DFT results

| Compound | Case | Functional | Remark | Transition level above valence band of orthorhombic HfO2 (+5/+4) [eV] | Transition level above valence band of orthorhombic HfO2 (+4/+3) [eV] | Transition level above valence band of orthorhombic HfO2 (+3/+2) [eV] |
|---|---|---|---|---|---|---|
| an O vacancy with added N near the interface of orthorhombic HfO2(100) on amorphous SiO2 | 0.3 Å into the orthorhombic HfO2 from interface 1 | r2SCAN meta-GGA | one site in one model; a metastable level in HSE06; the defect moves or rebonds away from this site; includes a wider rearrangement of the stack; the same calculation in HSE06 missed its lab check | 1.54 | 1.21 | 1.45 |